Calculated properties

With r2SCAN on HSE06 geometries, we obtain for Fe on Ga's site next to interstitial N in wurtzite GaN (P63mc) (charge +2, spin 2, about C1 symmetry, nucleus: N with 1 N at 1.18 Å, 1 Fe at 2.04 Å and 1 Ga at 2.24 Å, part of the defect, 2.04 Å from the atom with the most spin) (remark: may be spin-contaminated; in a test radical the isotropic part was over 25% off the all-electron value) a ¹⁴N isotropic hyperfine coupling constant of 2.07 MHz and a dipolar hyperfine coupling T of ¹⁴N (A∥ = A_iso + 2T) of -1.59 MHz.